First-principles data

At the a collision-limit estimate on ωB97M(2)//PBE0-D3(BJ) level, the gas-phase reaction SiMe3(SH) → SiMe3 + SH (remark: not checked against measurements) shows a common logarithm of an upper bound on the high-pressure-limit rate constant in s⁻¹ at 200 °C of -26.4, a common logarithm of an upper bound on the high-pressure-limit rate constant in s⁻¹ at 300 °C of -18.8 and a common logarithm of an upper bound on the high-pressure-limit rate constant in s⁻¹ at 400 °C of -13.4.
At the LAK on r2SCAN geometries level, an O atom (bonded to 3 In and 1 Zn; 3.33 Å from the defect) at an O vacancy (charge 0; the missing O was bonded to 3 In and 1 Ga; nearest metals In at 1.8 Å, In at 2.0 Å, In at 2.2 Å, Ga at 2.4 Å and Ga at 3.3 Å) in amorphous form of InGaZnO4 (remark: such values missed their lab check; a learned potential made the glass) shows a ¹⁷O quadrupolar coupling constant C_Q of -2.44 MHz.